Simulation summary

Calculations on Ni2FeBe in P4/mmm, no. 123 with PBE yield a cell length a of 2.531 Å, a cell length c of 6.305 Å, a theoretical density of 7.490 g/cm³, an average nearest-neighbor distance of 2.323 Å and a separation of the closest pair of atoms of 2.256 Å. With PBE, we obtain for Nb substituting for Zr in Hf2Zr2C3N in C2/m (under +0.8% of biaxial strain in the (10-10) plane (on the ordered crystal's own axes), 12.5% Nb) a cell length a of 5.656 Å, a length of lattice vector b of 3.320 Å, a cell length c of 10.97 Å, a ⟨d_NN⟩ (dopant site, 6-fold coordination) of 2.296 Å and a per-atom volume change ΔV/V_0 of -0.435 %. With r2SCAN, we obtain for CoPtSi2 in Pmc21 a cell length a of 3.384 Å, a length of lattice vector b of 5.915 Å, a cell length c of 5.273 Å, a theoretical density of 9.759 g/cm³, an average nearest-neighbor distance of 2.288 Å and a separation of the closest pair of atoms of 2.255 Å. With r2SCAN, we obtain for C incorporated on the O sublattice (CO) in Hf6O in P-31c, no. 163 (25% C substitution) a cell length a of 5.559 Å, a cell length c of 10.24 Å, a ⟨d_NN⟩ (dopant site, 6-fold coordination) of 2.263 Å and a per-atom volume change ΔV/V_0 of 0.818 %. With LDA, we obtain for PbSiO4 in Pmn21, no. 31 a cell length a of 2.999 Å, a length of lattice vector b of 9.488 Å, a cell length c of 4.418 Å, a theoretical density of 7.907 g/cm³, an average nearest-neighbor distance of 1.876 Å and a Si–neighbour distance averaged over the 6 closest atoms of 1.835 Å. With PBE, we obtain for a (110) film of CoNiAl2 (about 10 Å thick) a cell length a of 4.092 Å, a length of lattice vector b of 5.688 Å, an average nearest-neighbor distance of 2.441 Å and a thickness t measured between outermost atomic centres of 8.344 Å. In the lab, CuS2 (Pa-3) shows a = 5.79 Å (pyrite, synthesized under high pressure) and a density of 4.24 g/cm³ (pyrite type). Calculations on CuS2 in Pa-3 with PBE yield a cell length a of 5.821 Å, a theoretical density of 4.298 g/cm³, an average nearest-neighbor distance of 2.178 Å and a separation of the closest pair of atoms of 2.032 Å. Calculations on Fe2AsCl in P4mm, no. 99 with rev-vdW-DF2 yield a cell length a of 3.439 Å, a cell length c of 6.002 Å, a theoretical density of 5.194 g/cm³, an average nearest-neighbor distance of 2.423 Å and an average layer spacing d_avg of 6.002 Å. With LDA, we obtain for Cd2VAsO7 in Cm a cell length a of 6.849 Å, a length of lattice vector b of 8.948 Å and a cell length c of 4.937 Å. With PBE, we obtain for a freestanding sheet of HfSe2 a cell length a of 3.767 Å, an average nearest-neighbor distance of 2.685 Å, a thickness t measured between outermost atomic centres of 3.147 Å and a Se–neighbour distance averaged over the 3 closest atoms of 2.685 Å. Calculations on ordered In0.4Al0.6As in Imm2, no. 44 with PBEsol yield a cell length a of 4.129 Å, a length of lattice vector b of 20.63 Å, a cell length c of 5.833 Å, a theoretical density of 4.579 g/cm³, an average nearest-neighbor distance of 2.491 Å and a separation of the closest pair of atoms of 2.457 Å. With PBE, we obtain for C substituting for N (3-fold site) in Al2InN3 in Cmc21 (1 in 18) a cell length a of 9.858 Å, a length of lattice vector b of 5.657 Å, a cell length c of 5.286 Å, a ⟨d_NN⟩ (dopant site, 3-fold coordination) of 1.982 Å and a per-atom volume change ΔV/V_0 of 0.974 %. Calculations on Nb incorporated on the Ti sublattice (NbTi) in TiGeO4 in C2/c, no. 15 (1 of 4 replaced) with r2SCAN yield a cell length a of 6.716 Å, a length of lattice vector b of 10.25 Å, a cell length c of 4.747 Å, a ⟨d_NN⟩ (dopant site, 8-fold coordination) of 2.106 Å and a per-atom volume change ΔV/V_0 of 1.462 %. Measurements on GdC2 (I4/mmm) find a = 3.72, c = 6.27 Å (CaC2 type) and a density of 6.9 g/cm³. With PBEsol, we obtain for tetragonal GdC2 (remark: not the ground state) a cell length a of 3.670 Å, a cell length c of 6.219 Å, a theoretical density of 7.188 g/cm³, an average nearest-neighbor distance of 1.687 Å and a separation of the closest pair of atoms of 1.301 Å. Measurements on ZrAg (P4/nmm) find a = 3.47 Å (TiCu type (B11)). With PBEsol, we obtain for B11 ZrAg in P4/nmm a cell length a of 3.444 Å, a cell length c of 6.513 Å, a theoretical density of 8.558 g/cm³, an average nearest-neighbor distance of 2.875 Å and a separation of the closest pair of atoms of 2.851 Å. With PBE, we obtain for NbSiC2 in P3m1, no. 156 a cell length a of 3.218 Å, a cell length c of 5.549 Å, a theoretical density of 4.838 g/cm³, an average nearest-neighbor distance of 1.966 Å and a separation of the closest pair of atoms of 1.931 Å.